DFT results

r2SCAN+U run on Fe5LiO8 (F-43m) finished: net magnetic moment = 1.1 μB per atom [experimental value: Li0.5Fe2.5O4 (alloy, spinel): saturation moment per atom 0.371 μB (extrapolated to 0 K)]
r²SCAN run on BaBiCdSb (I4/mmm) finished: net magnetic moment = 0.0 μB per atom
r²SCAN run on KLaMgMoO6 (P21/m) finished: net magnetic moment = 0.0 μB per atom
r²SCAN run on CeGe3Ni (Cmmm) (remark: the magnetic order is undecided) finished: net magnetic moment = 0.0 μB per atom
r²SCAN run on O8Pt3Zn2 (R3m) finished: net magnetic moment = 0.0 μB per atom
r²SCAN run on CdF7HfTl (Cmcm) finished: net magnetic moment = 0.0 μB per atom
GGA-PBE run on Sc12Ni3Zn4 (R3) finished: net magnetic moment = 0.0 μB per atom
r2SCAN+U run on Cr3FeO6 (R-3) finished: net magnetic moment = 0.0 μB per atom
GGA-PBEsol run on NaNb3O8 (C2/c) finished: net magnetic moment = 0.0 μB per atom
r²SCAN run on Li2Mn2N2Sr (I41/amd) finished: net magnetic moment = 0.0 μB per atom
GGA-PBE run on NiU6 (I4/mcm) finished: net magnetic moment = 0.0 μB per atom
r²SCAN run on IrNb (Pmma) finished: net magnetic moment = 0.0 μB per atom
r²SCAN run on BLiO3Zn (P-1) finished: net magnetic moment = 0.0 μB per atom
r²SCAN run on Mn5N3 (I4/mmm) finished: net magnetic moment = 0.0 μB per atom
GGA-PBE run on K3Br3F10 (Cmmm) finished: net magnetic moment = 0.0 μB per atom
r2SCAN+rVV10 run on AgBrHgO (Pmma) finished: net magnetic moment = 0.0 μB per atom
r²SCAN run on Li3CuI4 (P-43m) finished: net magnetic moment = 0.0 μB per atom
GGA-PBE run on As2K3Mn2Sb2 (P4mm) finished: net magnetic moment = 0.0 μB per atom
r2SCAN+rVV10 run on BiC3Ni (R-3m) (remark: the magnetic order is undecided) finished: net magnetic moment = 0.1 μB per atom
r²SCAN run on ZnTeO3 (Pbca) finished: net magnetic moment = 0.0 μB per atom
r²SCAN run on Na2Ag2ZnTe3 (P63mc) finished: net magnetic moment = 0.0 μB per atom
r²SCAN run on AsO4Tl3 (P63) finished: net magnetic moment = 0.0 μB per atom
r²SCAN run on Cr2F6V (P21/c) finished: net magnetic moment = 1.2 μB per atom
r2SCAN+rVV10 run on KRe3O2N4 (Amm2) finished: net magnetic moment = 0.0 μB per atom